First-principles data

With HSE, we obtain for KHfSe₂F (P2₁/m, #11) a theoretical least direct gap of 2.09 eV, a theoretical band gap with spin-orbit coupling of 2.01 eV and a theoretical least direct gap with spin-orbit coupling of 2.01 eV.

With GW (G₀W₀@HSE06), we obtain for ZnIn2SnAs4 (I-42m) a theoretical least direct gap of 0.66 eV, a quasiparticle weight at valence top of 0.75, a quasiparticle weight at conduction bottom of 0.77, a theoretical band gap with spin-orbit coupling of 0.56 eV and a theoretical least direct gap with spin-orbit coupling of 0.56 eV.

With HSE, we obtain for Na₂EuIO₆ (P2₁/c, #14) a theoretical least direct gap of 3.27 eV.

Calculations on Fr₂TlGaCl₆ (Fm3̄m, #225) with r²SCAN+rVV10 yield a theoretical least direct gap of 3.45 eV, a theoretical band gap with spin-orbit coupling of 2.69 eV and a theoretical least direct gap with spin-orbit coupling of 3.36 eV.

With HSE, we obtain for MnFe₂Br₈ (C2/m, #12) a theoretical least direct gap of 2.60 eV.

With HSE, we obtain for Al₃O₃N (Pnma, #62) a theoretical least direct gap of 5.89 eV and a theoretical band gap with spin-orbit coupling of 5.89 eV.

With HSE, we obtain for Li₃OsH₇ (Cm, #8) a theoretical least direct gap of 4.48 eV, a theoretical band gap with spin-orbit coupling of 4.29 eV and a theoretical least direct gap with spin-orbit coupling of 4.29 eV.

Calculations on novgorodovaite (Ca₂(C₂O₄)Cl₂·2H₂O) with HSE yield a theoretical least direct gap of 5.37 eV and a theoretical band gap with spin-orbit coupling of 5.26 eV.

With HSE, we obtain for CeAgCl₆ (C2/m, #12) a theoretical least direct gap of 1.59 eV.

With HSE, we obtain for EuUI₆ (C2/c, #15) a theoretical least direct gap of 1.37 eV.

Calculations on GdScS₂I₂ (Pmm2, #25) with HSE yield a theoretical least direct gap of 3.00 eV and a theoretical band gap with spin-orbit coupling of 2.75 eV.

Calculations on Ca3(BO3)2 (Pnnm) with HSE yield a theoretical least direct gap of 6.20 eV and a theoretical band gap with spin-orbit coupling of 6.20 eV.

Calculations on TlInF6 (P-31c) with r²SCAN yield a theoretical least direct gap of 3.44 eV and a theoretical band gap with spin-orbit coupling of 3.42 eV.

Calculations on Ba3As2P (P-62m) with HSE yield a theoretical least direct gap of 1.13 eV and a theoretical band gap with spin-orbit coupling of 0.93 eV.

Calculations on Na₂Lu(CO₃)(PO₄) (P2₁/m, #11) with HSE yield a theoretical least direct gap of 6.38 eV and a theoretical band gap with spin-orbit coupling of 6.35 eV.

Calculations on C₁₄H₁₂N₄O₃S (P2₁, #4) with HSE yield a theoretical least direct gap of 2.96 eV and a theoretical band gap with spin-orbit coupling of 2.94 eV.